First-principles data

Ir(PF₃) on the Si-terminated IrSi(011) surface (axes b < a < c) with a precoverage of 10.2 P per nm² (slab area 1.57 × 10⁻¹⁴ cm² per cell) was studied in RPBE//rev-vdW-DF2 (remark: the same calculation in rev-vdW-DF2 missed its lab check on clean surfaces), where its formation energy ΔE_f with respect to solid iridium and gaseous HF, PH₃ and H₂ equals -1.84 eV and its change in adsorption energy relative to the clean surface (positive = weaker binding) equals -0.19 eV. An ordered monolayer of the carboxylic acid C7H5F9O2 (R-COOH → RCOO* + ½ H2, R = 1H,1H,2H,2H-perfluorohexyl) on unmodified cobalt (0001) (packing density 3.17 molecules/nm², 1 per supercell) was studied in rev-vdW-DF2 (remark: not checked against measurements; uncertain by about 0.2 μB), where its Δμ_spin of the ferromagnetic slab (coated − uncoated) equals 0.0 μB per molecule. PH₂(ads) → PH(ads) + H(ads) on Al-terminated Ni₂Al₃(101̄1) was studied in optB88-vdW//rev-vdW-DF2 (remark: the same calculation in rev-vdW-DF2 missed its lab check), where its energy barrier for the surface reaction from the adsorbed initial state equals 0.86 eV. Within ωB97X-D3(BJ), the reaction of BBr₃ with H₂O₂ to form BBr₂OOH and HBr in the gas phase is found to have a change in entropy from reactants to products at 298 K and 1 bar of -6.2 J/(mol K) and a zero-point energy correction to the reaction enthalpy of -7.7 kJ mol⁻¹. 6L WS₂ with layer sequence AbA–BcB–AbA–CaC–BcB–CaC (bottom to top) (site letters run upward through the stack, cations lowercase and anions uppercase) was studied in r²SCAN+rVV10, where its in-plane lattice constant held at the single-layer value equals 3.173 Å, its potential step (top vacuum minus bottom vacuum) equals 57.7 mV and its out-of-plane polarization P_2D (positive upward) equals 0.511 pC/m. An F atom (bonded to S, and to Ni of the surface) of intact adsorbed SF4 on bare NiSi(010), in the setting Pnma, whose b is the shortest axis (coverage 0.89 per nm²) was studied in r²SCAN ΔSCF on r²SCAN+rVV10 geometries (remark: its lab check passed, but had no case like this; the thin slab distorts; the surface is metastable, as it has a lower form; at best metastable, as a reacted form is lower), where its binding energy of the F 1s photoemission line (zero at the Fermi level, calibrated using one measured line) equals 683.90 eV. CH2NH2 adsorbed on Si/Ti-terminated Ti5Si3(0001) was studied in r²SCAN+rVV10//rev-vdW-DF2 (remark: the same calculation in rev-vdW-DF2 missed its lab check; run without spin, with rev-vdW-DF2's change with spin added; the program warned about an electronic state), where its ΔE_form with CH₄, NH₃ and H₂ gases as the energy reference equals -0.82 eV. the gas-phase dissociative electron attachment e⁻ + ZrF4(NCMe) → ZrF3(NCMe)⁻ + F (NCMe: acetonitrile) was studied in CCSD(T)//ωB97X-D3(BJ) (remark: not checked against measurements), where its thermochemical threshold E_th(0 K) equals 4.23 eV. Within DFT-r2SCAN, the 15 non-hydroxyl O atoms (those within 4 Å of the defect) at interstitial H (charge -1; as a hydroxyl; nearest metals Ga at 2.4 Å, Ga at 2.6 Å, Ga at 3.0 Å, Ga at 3.4 Å and Ga at 3.4 Å) in glassy Ga₂O₃ (remark: not checked against measurements; a learned potential made the glass; metals trap two of the electrons; includes a lasting rearrangement of the glass; without the cell's charged background, about 0.2 eV higher per unit of positive charge) is found to have an average defect-induced change in the initial-state O 1s binding energy of the same atoms of -0.01 eV. Within HSE06 on r²SCAN geometries, an In atom (bonded to 6 O; 3.50 Å from the defect) at an O vacancy (charge +2; the missing O was bonded to 4 In; nearest metals In at 2.2 Å, In at 2.4 Å, In at 2.7 Å, In at 2.8 Å and In at 3.5 Å) in amorphous In-Ga-Zn-O (In:Ga:Zn = 10:1:1) (remark: such values missed their lab check, which had only other elements; a learned potential made the glass) is found to have a QCC C_Q for In-115 of 195 MHz. Within r²SCAN + T-matrix, Si-site Pd in zincblende GeSi (F4̄3m, No. 216) (ordered model, charge q = 0) (remark: not checked against measurements; rough, as its electronic state depends on the k-points; the real, disordered material conducts heat much less well; rough, as an atom is too loosely held to be harmonic) is found to have a lowest phonon scattering resonance frequency (sharp or broad) from phase-shift analysis of 0.37 THz. Within ωB97M-V/SMD//B3LYP-D4, the aqueous cleavage of the Si-H bond of Si-H at a corner of a ten-atom cage cut from silicon and capped with H, as on a (111) face (a cluster model of silicon) by NH2O⁻ (3 further explicit waters, etchant at 1 mol/L, associative path) (remark: this method missed its lab check) is found to have an electronic energy ΔE of the prereaction complex referenced to the free reactants of -31.2 kJ mol⁻¹, an electronic energy ΔE of the first TS (formation of the silicon-oxygen bond) with the isolated reactants as zero of -29.5 kJ mol⁻¹, a ΔE_elec of the first intermediate (adduct) vs. separated reactants of -57.5 kJ mol⁻¹, a second-step (Si–H bond scission) transition-state electronic energy relative to the reactants at infinite separation of 50.3 kJ mol⁻¹, an electronic energy of the second intermediate (bond cleaved, new group on the central atom) relative to the separated reactants of 22.1 kJ mol⁻¹ and an electronic energy of the third saddle point (H transfer) relative to the separated-reactant limit of 40.8 kJ mol⁻¹. Within PBE0-D3(BJ)//ωB97X-D3(BJ), the reactant complex of the gas-phase protolysis Al(CH3CH(CH3)O)(CH3)2 + PH3 → Al(CH3)2(PH2) + CH3CH(CH3)OH (singlet) (remark: not checked against measurements) is found to have a H(298 K) − ΣH(free reactants, 298 K) of -42.4 kJ mol⁻¹. Within rev-vdW-DF2, the reaction Cu(acac)* + H* → Cu* + Hacac* on Al/Cu-terminated θ-CuAl2(101) (Hacac: acetylacetone (enol), acac: acetylacetonate) (remark: this method missed its lab check; the surface itself rearranges; a lower path, on which other bonds change too, may exist; an earlier saddle may be higher) is found to have an activation energy E_a (reference: reactants adsorbed separately) of 1.64 eV. RuSi (ruthenium monosilicide) (Pm3̄m, No. 221) (shear plane (110), shear direction [001], isotropic tension held at 2 GPa, remaining stresses relaxed, with the hydrostatically expanded crystal as the stress and strain reference) was studied in DFT-r2SCAN (remark: past the first instability in r2SCAN), where its frequency of the softest non-translational phonon mode in a small supercell under 14% shear strain (negative values denote imaginary modes) equals -2.46 THz and its frequency of the softest non-translational phonon mode in a small supercell under 21% shear strain (negative values denote imaginary modes) equals -4.24 THz. a single Cu atom adsorbed at the B step edge (triangular microfacet) of Ni(111) was studied in r²SCAN+rVV10 (remark: this method missed its lab check on barriers), where its activation energy for adatom hopping on the upper terrace equals 0.061 eV, its energy barrier for hops parallel to the step, at its lower edge equals 0.369 eV, its hopping barrier for interlayer transport down the step, measured from the upper-edge site equals 0.625 eV, its saddle-point energy for hopping down the step relative to the terrace-diffusion saddle point equals 0.569 eV, its step-descent barrier by exchange, from the upper step edge equals 0.422 eV and its ES barrier for descent by exchange, E_saddle(step) − E_saddle(terrace) equals 0.366 eV. Within DFT-r2SCAN, the complex formed by a native C interstitial and B on a lattice site in cubic diamond (carbon) (charge 0, C1 but nearly Cs symmetry, atom: the defect's C, with 2 C and 1 B as neighbours) is found to have an Einstein frequency along the stiffest axis (all other atoms fixed) of 1672 cm-1, an Einstein wavenumber along the intermediate principal axis (all other atoms fixed) of 975 cm-1 and an Einstein-oscillator wavenumber ν̃_E for one atom vibrating along its axis of smallest force constant in an otherwise rigid lattice of 352 cm-1. Within DFT-HSE06, a vacancy of O in ZrSiO4 (I41/amd) (charge +1, spin 1/2, about Cs symmetry, nucleus: O with 1 Si at 1.63 Å and 2 Zr at 2.16 to 2.23 Å, 3.51 Å from the atom with the most spin, mean of 2 alike) (remark: this charge is never the stable one) is found to have an isotropic part of the ¹⁷O hyperfine tensor of -5.09 MHz, an axial component of the ¹⁷O hyperfine tensor, (A∥ − A_iso)/2 of -2.38 MHz, an electric quadrupole interaction constant eQV_zz/h of O-17 of -2.45 MHz, a η of 0.72, a local spin population from Voronoi analysis of 0.025 electrons and a spin-up minus spin-down s occupation in the atom's PAW sphere of 0.001 electrons. Within r²SCAN on HSE06 geometries, the complex formed by Hf-site Sc and O-site N in monoclinic hafnia (charge +1, spin 1/2, on the O site with 3 Hf at a mean 2.08 Å, about C1 symmetry, nucleus: O with 2 Hf at 2.02 to 2.10 Å and 1 Sc at 2.10 Å, 2.63 Å from the atom with the most spin) is found to have an electric quadrupole interaction constant eQV_zz/h of O-17 of 0.28 MHz and a local spin population from Voronoi analysis of 0.028 electrons. Within DFT-r2SCAN, the complex formed by Si on the Hf site and Si on the Hf site in hafnon (hafnium silicate) (charge +2, C1 symmetry, local vibrational mode: the 4th highest of 4 found about its light atoms, in a phonon gap) (remark: further local modes may be missing; may lie within the host's longitudinal optical band) is found to have a fractional contribution to the mode kinetic energy from a Si atom in the neighbourhood of the defect of 0.25, a fraction of the mode's kinetic energy on one of the two Si atoms of the defect of 0.21, a mode kinetic energy fraction on O at 1.61 Å from the defect's Si of 0.17, a mode kinetic energy fraction on O at 1.72 Å from the defect's Si of 0.06, a mode kinetic energy fraction on O at 1.64 Å from the defect's Si of 0.04 and a mode kinetic energy fraction on O at 1.60 Å from the defect's Si of 0.02. Sn on Ga's site with added H near the interface of amorphous Al2O3 on β-Ga2O3(-201) (0.5 Å on the β-Ga₂O₃ side of interface 1) was studied in HISS (remark: one site in one model; not checked against measurements), where its passivation reaction energy (negative if exothermic) exchanging atoms with H2 molecules (Fermi level at mid-gap of β-Ga2O3) equals -1.32 eV. In on Si's site next to Pt on Si's site in diamond cubic Si (Fd-3m) (net spin 0 μB at charge +1 and 1 μB at charge 0) was studied in DFT-HSE06 (remark: the carrier changes its orbital on the way; from an extrapolated curve; such barriers missed their lab check, and real ones can be far lower), where its ΔE_b for electron capture, q = +1 (classical, from potential energy curves along the configuration coordinate) equals 0.69 eV. V migration by the vacancy mechanism in IrO2 (P42/mnm) (on Ir's site, paired with a vacancy of Ir) was studied in optB86b-vdW on r²SCAN geometries (remark: not checked against measurements), where its solute–vacancy binding energy (positive = attractive) equals 0.99 eV. Within HSE06 + one-dimensional multiphonon theory, interstitial Ga in zinc-blende GaP (F-43m) (net spin 1 μB at charge +2 and 0 μB at charge +1, in a metastable form at charge +1) (remark: other routes probably dominate; such values missed their lab check badly, and real capture can be far faster) is found to have a direct multiphonon hole capture cross-section at 300 K, charge state +1 of 2.6e-23 cm², a direct multiphonon hole capture cross-section at 150 K, charge state +1 of 1.4e-24 cm², a direct multiphonon hole capture cross-section at 450 K, charge state +1 of 2.2e-22 cm², a direct multiphonon rate coefficient for hole capture at T = 300 K into the defect with initial charge q = +1 of 3.8e-16 cm³/s and an E_a of the hole-capture cross-section σ_p(T) around 300 K (initial charge state q = +1) of 0.13 eV. Ge diffusion along the Σ5 (310)[001] symmetric tilt grain boundary in bcc Mo was studied in DFT-PBEsol (remark: the same calculation in r2SCAN missed its lab check), where its E_seg relative to the most stable bulk Mo site (negative = bound) equals -0.54 eV. Within DFT-r2SCAN, an ordered alloy with Te on 1 of 8 N sites in AlN (P63mc) (wurtzite structure, neutral Al8N7Te cell of symmetry P3m1, in tension along [0001], other stresses relaxed) is found to have a magnetic moment per 16-atom cell at 0% tensile strain of 1 μB, a magnetic moment per 16-atom cell at 1% tensile strain of 1 μB, a magnetic moment per 16-atom cell at 2.5% tensile strain of 1 μB, a magnetic moment per 16-atom cell at 5% tensile strain of 1 μB, a magnetic moment per 16-atom cell at 6.2% tensile strain of 1 μB and a magnetic moment per 16-atom cell at 7.5% tensile strain of 1 μB. the dissociation of adsorbed SiH₃CH₃ into adsorbed SiH₂CH₃ and H on F-covered, Si-terminated tetragonal MoSi₂(112) (16.9 F nm⁻²) (slab area 1.24 × 10⁻¹⁴ cm² per cell) was studied in optB88-vdW//rev-vdW-DF2 (remark: the same calculation in rev-vdW-DF2 missed its lab check on clean surfaces' barriers; the layer has a lower arrangement that the search missed; the surface itself rearranges; the layer rearranges into a higher form than its reference, and a lower one may exist; may include a further rebuilding of the surface; only an estimate, as no saddle converged; it binds differently on the clean surface), where its transition-state energy relative to that on the clean surface, both referenced to the gas phase equals 1.00 eV. A Ga atom (bonded to 4 O; 3.96 Å from the defect) at interstitial H (charge +1; as a hydroxyl; nearest metals Zn at 2.2 Å, Zn at 2.4 Å, In at 2.6 Å, Zn at 2.6 Å and Ga at 2.9 Å) in amorphous In-Ga-Zn-O (In:Ga:Zn = 1:3:2) was studied in LAK on r²SCAN geometries (remark: such values missed their lab check; a learned potential made the glass), where its quadrupole interaction constant C_Q of the ⁷¹Ga nucleus equals -15.4 MHz. Within r²SCAN+rVV10, polar Pca2₁ Hf₀.₅Zr₀.₅O₂ with anion-site N at 3.12% and charge-compensating O vacancies at 1.56% of the O sites (ε = 0% (biaxial), (001) film, Hf₁₆Zr₁₆O₆₁N₂ SQS supercell, uniform P reversal, oxygen moving across the cation planes via a Pbcm structure) is found to have a mean displacement of the anion sublattice relative to the cation sublattice of 0.708 Å and a mean effective charge of an anion over its switching displacement of -2.02 e. the reaction Ti(N(CH3)2)2Cl2* → Ti(CH3NCH2)(N(CH3)2)Cl2* + H* on Si-terminated C54-TiSi2(111) precovered with 8.8 Si per nm² (slab area 1.36 × 10⁻¹⁴ cm² per cell) was studied in harmonic transition-state theory on optB88-vdW//rev-vdW-DF2 (remark: the same calculation in rev-vdW-DF2 missed its lab check on clean surfaces' barriers; may be too fast, as any rise to the separated fragments isn't counted), where its log10 k_f(200 °C) in s⁻¹ equals 5.3, its log10 k_f(300 °C) in s⁻¹ equals 6.7, its log10 k_f(400 °C) in s⁻¹ equals 7.8 and its log10 of the fraction of gas-phase collisions with the surface that lead to reaction at 300 °C equals -4.7. Within ωB97M-V//ωB97X-D3(BJ), gaseous InCl(iPr-amd) (name: chloro(N,N'-diisopropylacetamidinato)indium) (remark: not checked against measurements) is found to have an adiabatic IE of 6.20 eV. A Ga atom (bonded to 2 C and Cl, and to O of the surface) of intact adsorbed GaMe2Cl on α-cristobalite SiO2(101) with 4.9 single silanols per nm² (coverage 0.61 per nm²) was studied in HSE06 ΔSCF on r²SCAN+rVV10 geometries (remark: not checked against measurements), where its core-level Ga 2p3/2 binding-energy shift (relative to Ga bonded to 2 C and Cl in gaseous GaMe2Cl) equals -1.07 eV.